crystal & space group & method & result \\
\hline
MgAg$_{14}$Au & No. 38 & DFT (r2SCAN) & volume 17.3 Å³ per atom \\
ScTi2PtN & I4/mcm & DFT (r2SCAN) & permittivity at 633 nm (ε1) 1.9; permittivity at 633 nm (ε2) 25 \\
SnSbSe3 & P21/m & r²SCAN+rVV10 & colour CIELAB (L*) 75; colour CIELAB (a*) 1; colour CIELAB (b*) -1; colour CIELAB (C*) 2 \\
Cs$_{3}$Rb$_{2}$NpS$_{6}$ & No. 12 & r²SCAN shifted to the HSE06 gap with spin–orbit coupling & refractive index at long wavelengths 2.16; electronic permittivity 4.67; refractive index at 589 nm 2.24; birefringence at long wavelengths 0.059; birefringence at 589 nm 0.072; onset of direct absorption at 1 per μm 1.73 eV \\
TaFe$_{2}$Ru & No. 99 & DFT (r2SCAN) & resistivity times mean free path along worst axis 33.9 ×10⁻¹⁶ Ω m²; spin polarisation of current -13 % \\
VFeCoSi & No. 216 & DFT (r2SCAN) & mean Bader basin volume (V) 8.9 Å³; mean Bader basin volume (Fe) 11.6 Å³; mean Bader basin volume (Co) 11.3 Å³; mean Bader basin volume (Si) 12.4 Å³ \\
VCoAl & No. 63 & DFT (r2SCAN) & mean Bader charge (V) 0.39 e; mean Bader charge (Co) -1.98 e; mean Bader charge (Al) 1.58 e \\
C18H8B2N4O4 & P-1 & r²SCAN+rVV10 & distance to the next valence band 0.07 eV \\
Mo2C & Pnnm & DFT (r2SCAN) & elastic constant (C44) 157 GPa; elastic constant (C55) 148 GPa; elastic constant (C66) 200 GPa \\
Ta$_{3}$Nb$_{4}$Sn & No. 123 & DFT (r2SCAN) & states at the Fermi level 0.93 per eV per atom \\
LaMgGe$_{2}$ & No. 62 & DFT (r2SCAN) & formation energy -0.64 eV per atom \\
CsNaPbS$_{2}$ & No. 12 & r²SCAN+rVV10 shifted to the HSE06 gap & computed onset above band gap 0.26 eV; onset of direct absorption at 10 per μm 3.02 eV; direct absorption at 589 nm 0.00 per μm; efficiency of an ideal solar cell 0.5 μm thick by direct absorption 8.2 % \\
La$_{2}$Ir$_{3}$GaAl$_{4}$ & No. 115 & DFT (r2SCAN) & electrons per atom (filled shells, Ga 4s) 1.0; band centre from the Fermi level (filled shells, Ga 4s) -7.31 eV; electrons per atom (filled shells, Ga 4p) 2.4; band centre from the Fermi level (filled shells, Ga 4p) -3.46 eV; electrons per atom (filled shells, Al 3p) 2.0; band centre from the Fermi level (filled shells, Al 3p) -3.51 eV \\
ZrTi$_{2}$NiPd$_{3}$As$_{4}$ & No. 6 & DFT (r2SCAN) & elastic constant (C46) -1.6 GPa \\
Rb$_{4}$KReO$_{6}$ & No. 12 & r²SCAN with spin–orbit coupling & valence spin splitting 0.00 meV; valence spin splitting coefficient α 0.00 eV Å; conduction spin splitting 0.00 meV; conduction spin splitting coefficient α 0.00 eV Å \\
C7H5ClO3 & P21/c & r²SCAN+rVV10 & electrons per atom (filled shells, Cl 3p) 5.1; band centre from the valence band top (filled shells, Cl 3p) -3.30 eV \\